Computed values

| Formula | Space group | Method | Energy by which the lowest direct gap exceeds the band gap with the DD-r2SCANH functional [eV] |
|---|---|---|---|
| cubic Si5P6H14 | I2_13, no. 199 | DD-r2SCANH | 0.03 |
| calcite-type AlBO3 | - | DD-r2SCANH | 0.11 |
| trigonal K3SrV3O3H9F23 | P3, no. 143 | DD-r2SCANH with spin-orbit coupling | 0.00 |
| cubic GeS2 | Fd-3m, no. 227 | DD-r2SCANH with spin-orbit coupling | 0.27 |
| hexagonal MgSiO3 | P6_3/mmc, no. 194 | DD-r2SCANH | 0.71 |
| BaCaGeTe4 | I-4 | DD-r2SCANH with spin-orbit coupling | 0.42 |
| orthorhombic CaCO3 | C222_1, no. 20 | DD-r2SCANH | 0.01 |